First-principles data

When a Pd atom occupying a Co lattice site (Pd_Co) in Co1 Fe3 Nb2 (space group R-3m) (1 in 4) is calculated with DFT (PBEsol), the electronic density of states near the Fermi level (within about 0.4 eV) is 1.267 states/eV per atom, the spin polarization around the Fermi energy is 3.32 %, the net spin magnetisation per cell is 11.05 Bohr magnetons and the highest spin moment of any atom is 1.147 Bohr magnetons.
We ran rev-vdW-DF2 on the C1 Sb1 Ti2(11-20) surface (space group R-3m) (9.6 Å film) and found that its electronic density of states near the Fermi level (within about 0.2 eV) is 0.713 states/eV per atom.
When Cd1 Mn3 Sc2 Zn3 (space group Cm) is calculated with HSE06 hybrid DFT (remark: doubtful: the cell isn't fully relaxed), the average volume per atom is 15.2 Å³ per atom.
We ran rVV10 on Pt1 S1 Te1 (space group C2/m) and found that its electronic density of states near the Fermi level (within about 0.4 eV) is 0.315 states/eV per atom.
We ran DFT (PBEsol) on an Ir atom occupying a W lattice site (Ir_W) in triclinic CuWO4 (1 in 4) (remark: not the ground state; doubtful) and found that its substitution energy is 6.07 eV.
When a neutral C interstitial in Sc2NiIn (space group P4/mmm) (32-atom cell) is calculated with DFT (PBEsol), the electronic density of states near the Fermi level (within about 0.4 eV) is 0.607 states/eV per atom.
We ran r2SCAN meta-GGA on a P atom occupying a C lattice site (P_C) in Bi1 C2 Ge1 Sc4 (space group P-6m2) (1 in 8) (remark: doubtful: the cells may differ in a second way, such as a distortion that only some of them made, so their differences needn't come from the stated change) and found that its substitution energy is -0.86 eV.
When a (001) slab of Al5 Ni2 (about 10 Å thick, with In for the outermost Al) is calculated with HSE06 hybrid DFT, the electron work function is 4.52 eV.
We ran PET-OMat-S (machine-learned potential) on a neutral S antisite on the Hf site (S_Hf) in Hf1 Nb1 Pt1 S6 (space group P3m1) (36-atom cell, from the pure elements) (remark: doubtful: it includes the strain energy of another functional's geometry) and found that its defect formation energy is 6.40 eV.
We ran DFT-LDA on the Br3 K1(11-20) surface (space group R-3m) (10.6 Å film) and found that its VBM depth below vacuum is 6.35 eV.
When a Co atom occupying an Au lattice site (Co_Au) in Au1 Ba1 La1 Te3 (space group Cmcm) (1 in 6) is calculated with DFT (PBEsol), the substitution energy is 1.21 eV.
We ran SOGGA on a Hf atom occupying a Ti lattice site (Hf_Ti) in gamma-TiAl (space group P4/mmm) (1 in 16) and found that its electronic density of states near the Fermi level (within about 0.4 eV) is 0.892 states/eV per atom.
When Ag2 Ca8 Rh1 (space group C2/m) is calculated with PET-OMat-S (machine-learned potential), the E_f is -0.20 eV per atom.
We ran LC-ωPBE on Ca1 Cr1 F6 (space group R-3) (remark: doubtful) and found that its theoretical largest gap near EF is 9.124 eV.
When a neutral Cd monovacancy (V_Cd) (site 3 of 4) in Cd7 Pb1 S8 (space group Amm2) (32-atom cell, from the pure elements) is calculated with HSE06 hybrid DFT (remark: doubtful: it includes the strain energy of another functional's geometry), the defect formation energy is 2.89 eV.
When the C1 Mn2 Sc1 Si2 Y1(010) surface (space group Cm) (7.4 Å film) is calculated with DFT (PBEsol), the surface energy γ is 2.35 J/m^2.